Simulation summary

α-quartz SiO2 in P3221, vacancy of Si next to interstitial H, charge 0, spin 1/2, about C1 symmetry, nucleus: O with 2 Si at 1.69 to 1.70 Å, part of the defect, 2.9 Å from the atom with the most spin; hybrid DFT (HSE06); principal ¹⁷O hyperfine value (smallest in size): -0.03 MHz; principal ¹⁷O hyperfine value (middle in size): 0.92 MHz; principal ¹⁷O hyperfine value (largest in size): 1.04 MHz; core-polarization part of the isotropic ¹⁷O hyperfine coupling: -0.01 MHz
monoclinic HfO2, lanthanum-hydrogen pair (La_Hf–H_i), charge -1, spin 1/2, about C1 symmetry, nucleus: O with 4 Hf at 2.09 to 2.38 Å, 2.18 Å from the atom with the most spin; hybrid DFT (HSE06) (remark: this charge is never the stable one); principal ¹⁷O hyperfine value (smallest in size): 4.47 MHz; principal ¹⁷O hyperfine value (middle in size): 7.07 MHz; principal ¹⁷O hyperfine value (largest in size): -12.2 MHz; core-polarization part of the isotropic ¹⁷O hyperfine coupling: 2.67 MHz
ZnGaInO4 in P2/m, tin-vacancy pair (Sn_Ga–V_Zn), Ga and Zn ordered in rows, charge 0, spin 1/2, about C1 symmetry, nucleus: O with 1 Zn at 2.01 Å and 3 In at 2.14 to 2.18 Å, 2.72 Å from the atom with the most spin; hybrid DFT (HSE06) (remark: this charge is never the stable one); principal ¹⁷O hyperfine value (smallest in size): 6.89 MHz; principal ¹⁷O hyperfine value (middle in size): 7.07 MHz; principal ¹⁷O hyperfine value (largest in size): -26.8 MHz; core-polarization part of the isotropic ¹⁷O hyperfine coupling: 9.47 MHz
rutile (TiO2), copper on the titanium site (Cu_Ti), charge 0, spin 3/2, about C1 symmetry, nucleus: O with 3 Ti at 1.93 to 2.03 Å, 4.58 Å from the atom with the most spin, mean of 2 alike; hybrid DFT (HSE06) (remark: a lower, rearranged state exists); principal ¹⁷O hyperfine value (smallest in size): 0.04 MHz; principal ¹⁷O hyperfine value (middle in size): 0.09 MHz; principal ¹⁷O hyperfine value (largest in size): -4.08 MHz; core-polarization part of the isotropic ¹⁷O hyperfine coupling: 1.06 MHz
alpha-Al2O3 in R-3c, Zn on Al's site, charge 0, spin 1/2, about C1 symmetry, nucleus: O with 3 Al at 1.83 to 1.94 Å and 1 Zn at 2.12 Å, 2.6 Å from the atom with the most spin; hybrid DFT (HSE06); principal ¹⁷O hyperfine value (smallest in size): 5.98 MHz; principal ¹⁷O hyperfine value (middle in size): 6.25 MHz; principal ¹⁷O hyperfine value (largest in size): -14.2 MHz; core-polarization part of the isotropic ¹⁷O hyperfine coupling: 5.36 MHz
ZrHfO4 in Pc, carbon on the oxygen site (C_O), polar orthorhombic phase, Hf and Zr in alternate (001) planes, charge -1, spin 1/2, on the O site with 2 Hf and 2 Zr at a mean 2.19 Å, about C1 symmetry, nucleus: O with 2 Zr at 2.02 to 2.16 Å and 1 Hf at 2.15 Å, 2.84 Å from the atom with the most spin; hybrid DFT (HSE06) (remark: this charge is never the stable one); principal ¹⁷O hyperfine value (smallest in size): -3.81 MHz; principal ¹⁷O hyperfine value (middle in size): -3.93 MHz; principal ¹⁷O hyperfine value (largest in size): -11.6 MHz; core-polarization part of the isotropic ¹⁷O hyperfine coupling: 1.91 MHz
MgO, vacancy-hydrogen pair (V_Mg–H_i), charge +1, spin 1, about Cs symmetry, nucleus: O with 6 Mg at 2.08 to 2.14 Å, 2.94 Å from the atom with the most spin, mean of 4 alike; hybrid DFT (HSE06) (remark: HSE06, which gave the structure, may spread the hole too far); principal ¹⁷O hyperfine value (smallest in size): 1.55 MHz; principal ¹⁷O hyperfine value (middle in size): 1.58 MHz; principal ¹⁷O hyperfine value (largest in size): -6.12 MHz; core-polarization part of the isotropic ¹⁷O hyperfine coupling: 2.04 MHz
monoclinic ZrO2, nitrogen-hydrogen pair (N_O–H_i), charge +1, spin 1/2, on the O site with 3 Zr at a mean 2.09 Å, about C1 symmetry, nucleus: O with 3 Zr at 2.07 to 2.15 Å, 2.67 Å from the atom with the most spin; hybrid DFT (HSE06) (remark: this charge is never the stable one); principal ¹⁷O hyperfine value (smallest in size): -0.04 MHz; principal ¹⁷O hyperfine value (middle in size): -0.12 MHz; principal ¹⁷O hyperfine value (largest in size): -9.61 MHz; core-polarization part of the isotropic ¹⁷O hyperfine coupling: 2.48 MHz
ZnO, gold on the zinc site (Au_Zn), charge 0, spin 1/2, about Cs symmetry, nucleus: O with 4 Zn at 1.98 to 2.00 Å, 3.02 Å from the atom with the most spin; hybrid DFT (HSE06); principal ¹⁷O hyperfine value (smallest in size): -15.4 MHz; principal ¹⁷O hyperfine value (middle in size): -15.5 MHz; principal ¹⁷O hyperfine value (largest in size): -31.4 MHz; core-polarization part of the isotropic ¹⁷O hyperfine coupling: 4.20 MHz
sinoite (Si2N2O), nitrogen-hydrogen pair (N_O–H_i), charge +1, spin 1/2, about Cs symmetry, nucleus: O with 2 Si at 1.61 to 1.63 Å, 4.97 Å from the atom with the most spin, mean of 2 alike; hybrid DFT (HSE06); principal ¹⁷O hyperfine value (smallest in size): -1.88 MHz; principal ¹⁷O hyperfine value (middle in size): -2.02 MHz; principal ¹⁷O hyperfine value (largest in size): -4.72 MHz; core-polarization part of the isotropic ¹⁷O hyperfine coupling: 0.67 MHz